First-principles data

ordered AlAs0.5Sb0.5 (Pmm2) was studied in Hartree-Fock+SOC, where its calculated lowest direct band-gap energy E_dir equals 6.170 eV.
FeIrNi (I4mm) was studied in SevenNet-l3i5 (machine-learned potential) (remark: doubtful: it relaxed to a cell whose proportions differ from the given one's by over 8%), where its bulk modulus equals 201 GPa.